[r2SCAN+U+rVV10 shifted to the HSE06 gap] Cs2WBr6 in Fm-3m: α_direct at λ = 589 nm = 4.3 per μm, ideal solar cell efficiency for a 0.5 μm thick absorber with direct absorption only = 19.7 %
[r2SCAN shifted to the HSE06 gap] pyrite-type SnO2: α_direct at λ = 589 nm = 0.00 per μm, ideal solar cell efficiency for a 0.5 μm thick absorber with direct absorption only = 8.4 %
[r2SCAN shifted to the HSE06 gap] Ra2ZnTeO6 in Fm-3m, cubic: α_direct at λ = 589 nm = 0.00 per μm, ideal solar cell efficiency for a 0.5 μm thick absorber with direct absorption only = 9.9 %
[r2SCAN shifted to the HSE06 gap] TiCoRuAl intermetallic in F-43m, cubic: α_direct at λ = 589 nm = 66 per μm, ideal solar cell efficiency for a 0.5 μm thick absorber with direct absorption only = 26.2 %
[r2SCAN shifted to the HSE06 gap] Cs2NaRuF6 in Fm-3m: α_direct at λ = 589 nm = 0.00 per μm, ideal solar cell efficiency for a 0.5 μm thick absorber with direct absorption only = 0.1 %
[r2SCAN shifted to the HSE06 gap] Pt2As2O7 in Fd-3m, cubic: α_direct at λ = 589 nm = 0.00 per μm, ideal solar cell efficiency for a 0.5 μm thick absorber with direct absorption only = 15.3 %
[r2SCAN shifted to the HSE06 gap with spin–orbit coupling] HgF2 in Fm-3m: α_direct at λ = 589 nm = 0.00 per μm, ideal solar cell efficiency for a 0.5 μm thick absorber with direct absorption only = 3.3 %
[r2SCAN shifted to the HSE06 gap with spin–orbit coupling] K3PoF in Pm-3m, cubic: α_direct at λ = 589 nm = 0.00 per μm, ideal solar cell efficiency for a 0.5 μm thick absorber with direct absorption only = 18.4 %
[r2SCAN shifted to the HSE06 gap with spin–orbit coupling] B2 CaTe: α_direct at λ = 589 nm = 6.5 per μm, ideal solar cell efficiency for a 0.5 μm thick absorber with direct absorption only = 2.5 %
[r2SCAN shifted to the HSE06 gap] radium neptunium americium oxide (Ra2NpAmO6) in Fm-3m, cubic: α_direct at λ = 589 nm = 0.00 per μm, ideal solar cell efficiency for a 0.5 μm thick absorber with direct absorption only = 9.6 %
[r2SCAN shifted to the HSE06 gap] spinel CdIn2O4: α_direct at λ = 589 nm = 0.00 per μm, ideal solar cell efficiency for a 0.5 μm thick absorber with direct absorption only = 5.4 %
[r2SCAN shifted to the HSE06 gap] calcium tin boride (CaSnB12) in Fm-3m, cubic: α_direct at λ = 589 nm = 0.029 per μm, ideal solar cell efficiency for a 0.5 μm thick absorber with direct absorption only = 3.4 %
[r2SCAN shifted to the HSE06 gap with spin–orbit coupling] cesium mercury iodide (CsHg4I) in F-43m, cubic: α_direct at λ = 589 nm = 21 per μm, ideal solar cell efficiency for a 0.5 μm thick absorber with direct absorption only = 13.9 %
[r2SCAN+rVV10 shifted to the HSE06 gap] indium sulfide (In5S4) in Pa-3, cubic: α_direct at λ = 589 nm = 3.9 per μm, ideal solar cell efficiency for a 0.5 μm thick absorber with direct absorption only = 17.1 %
[r2SCAN shifted to the HSE06 gap with spin–orbit coupling] CsCl-type TlBr in Pm-3m, cubic: α_direct at λ = 589 nm = 0.00 per μm, ideal solar cell efficiency for a 0.5 μm thick absorber with direct absorption only = 11.6 %